Simulation summary

We ran DFT-r2SCAN on Si on O's site in rutile GeO2 [P42/mnm] (remark: this charge state isn't settled) and found that its minimum Si–O interatomic distance in charge state +1 is 1.81 Å and its Δr(Si) from the lattice site, q = +1 is 1.19 Å. When the gas-phase reaction Al(CH3CH(CH2)CH3)2F → Al(CH3CH(CH2)CH3)(CH3)F + CH3CHCH2 is calculated with ωB97M-V//PBE0-D3(BJ) (remark: this method missed its lab check on main-group barriers), the enthalpy of activation at 298 K for a single step is 150.9 kJ mol⁻¹.